- Al₂Mo(0 1 0) surface (Cmmm, No. 65), 12.1 Å slab: r²SCAN work function 4.30 eV
- Sn₃SeTe₂ (P-3m1, No. 164): PET-OMAD-S (machine-learned potential) formation energy -0.34 eV per atom
- rock-salt ScN(1 1 0) surface, 11.1 Å slab: PET-MAD-S 1.6 (machine-learned potential) surface energy 3.07 J/m²
- Sb₂S₃ (Pnma, No. 62), sheet, layer count 1: LDA ionization energy 5.42 eV
- TaSiC₂ (P6₃mc, No. 186), neutral Si on the Ta site, cell size N_atoms = 32: r²SCAN density of states within about 0.4 eV of the Fermi level 0.290 states/eV per atom
- AuPt₃(0 0 1) surface (C2/c, No. 15), 6.9 Å slab: PET-OMAD-S (machine-learned potential) surface energy 1.49 J/m²
- SnHfSi₂O₈ (I-4m2, No. 119), neutral Sn on the Si site (site 2 of 2), 36-atom cell, μ_i = μ_i(pure element): rev-vdW-DF2 (remark: doubtful: it includes the strain energy of another functional's geometry) formation energy 5.96 eV
- GaInSeTe (P3m1, No. 156), sheet, layer count 1: PBE+D3(BJ) (remark: doubtful) electron affinity 4.68 eV